DFT results

In4Ca9N (P-1, triclinic), neutral missing Ca atom (V_Ca) (11-fold site), 28-site supercell, all Δμ = 0 relative to the elemental phases / PBEsol / ΔEf 1.77 eV
Pd9CrTa2 (P4/mmm, tetragonal), neutral Cr-on-Ta antisite defect (Cr_Ta), 24-atom simulation cell / r2SCAN / D(E) averaged from about 0.4 eV below to about 0.4 eV above EF 0.513 states/eV per atom / DOS spin polarization near EF 57.26 % / total spin magnetic moment of the cell 10.88 Bohr magnetons / largest on-site spin moment 3.714 Bohr magnetons
Ni2PdCo (I-4m2, tetragonal), (100)-oriented surface, 8.9 Å thin film / r2SCAN (remark: doubtful: it includes the strain energy of another functional's geometry) / surface formation energy 2.11 J/m^2
CoSn4 (I41/acd), (001) surface, 11.5 Å film / r2SCAN / work function φ 4.48 eV
fluorite-type Sn2Pt / r2SCAN-L / calculated band gap 0.00 eV
alpha-SrSiO3, K substituting for Sr (K_Sr) (site 2 of 2), sublattice concentration 1/6 / PBEsol / ΔE_sub 5.32 eV
AuAgPdCr (Pmmm, orthorhombic) / PBEsol / VRH Poisson's ratio 0.338 / polycrystalline P-wave velocity 4.312 km/s / shear sound speed (polycrystalline) 2.132 km/s / θD from elastic constants 285.3 K
InCuBa3 (C2/m, monoclinic), neutral missing Ba atom (V_Ba) (4-fold site), 30-site supercell, all Δμ = 0 relative to the elemental phases / PET-OMAD-S (machine-learned potential) / ΔEf 1.02 eV